Calculated properties

| crystal | space group | theory | bulk modulus B$_0$ [GPa] |
|---|---|---|---|
| CsPtF$_6$ | R$\bar{3}$m | PET-MAD-S 1.6 (machine-learned potential) | 18 |
| Co$_4$Pd$_3$Ni$_3$ | P3m1 | r2SCAN meta-GGA | 198 |
| CaAgCu$_2$Ni$_2$ | Imm2 | HSE06 hybrid DFT | 99 |
| CsRbTlBi | Imm2 | PET-OMat-S (machine-learned potential) | 10 |
| In$_2$GaP$_2$Sb | Cm | SevenNet-l3i5 (machine-learned potential) | 53 |
| Rh$_4$Ni$_3$Ge | I4/mmm | DFT (PBEsol) | 244 |
| MoSn$_5$ | I4/mcm | DFT (PBEsol) | 83 |
| Pd$_2$Au$_5$AgHg | Cm | PET-OMAD-S (machine-learned potential) | 154 |
| Al$_2$V$_2$O$_7$ | C2/c | DFT (PBEsol) | 130 |
| Zr4Ag3 | I4/mmm | DFT (PBEsol) | 118 |
| Cd2Zn2Se3Te | R3m | SevenNet-0 (machine-learned potential) | 46 |
| Mg$_3$Te$_2$Se | Immm | r2SCAN meta-GGA | 54 |
| Cs$_2$NH$_5$ | Cm | PET-MAD-S 1.6+D3(BJ) (machine-learned potential) | 10 |
| V$_7$W$_2$Mo$_2$ | C2/m | DFT (PBEsol) | 234 |
| C$_4$N$_2$H$_{12}$Br | P2$_1$/c | r2SCAN meta-GGA | 11 |
| Au2Ag7 | P-31m | MACE-MPA-0 (machine-learned potential) | 91 |